Calculated properties

Task: estimate the HSE06-D3(BJ) on r2SCAN+rVV10 geometries result for a parallel bilayer of boron phosphide on MoS2 in AbA Ab stacking (sites lettered from the bottom, anions in capitals, strained to a common lattice) (remark: not checked against measurements).
Answer: electrostatic potential step (vacuum above minus below) 87.6 mV

Q: What does r2SCAN+rVV10 give for monoclinic (P21/c) ZrO2 with Sc on 12.5% of the cation sites and F on 6.25% of the anion sites (stress-free, one quasi-random Zr28Sc4O60F4 cell) (remark: not checked against measurements)?
A: The Hill bulk modulus is 190 GPa and the Hill shear modulus is 89 GPa.

Q: What does PBEsol ΔSCF on r2SCAN+rVV10 geometries give for a C atom (bonded to 2 O, and to O and Hf of the surface) of intact adsorbed CO2 on clean m-HfO₂(1̄11) (surface coverage 0.76 nm⁻²) (remark: not checked against measurements; less sure, as electrons probably drifted into a level that the hole pulls down)?
A: The core-level C 1s binding-energy shift (relative to C bonded to 2 O in gaseous CO2) is -2.77 eV.

Task: estimate the PBEsol (partly with r2SCAN force constants) + T-matrix and Boltzmann transport result for K on Ga's site in wurtzite GaN in P63mc (charge -2, no free-carrier scattering, 1e20 defects/cm³) (remark: the same calculation in r2SCAN missed its lab check on dopants that give free carriers; the defect's scattering is probably a little low).
Answer: mean phonon-defect scattering rate from the force-constant change alone (1 THz) 0.38 ns⁻¹, mean phonon-defect scattering rate from the force-constant change alone (1.5 THz) 2.6 ns⁻¹, mean phonon-defect scattering rate from the force-constant change alone (2 THz) 25 ns⁻¹, mean phonon-defect scattering rate from the force-constant change alone (3 THz) 110 ns⁻¹, mean phonon-defect scattering rate from the force-constant change alone (4 THz) 77 ns⁻¹ and mean phonon-defect scattering rate from the force-constant change alone (6 THz) 71 ns⁻¹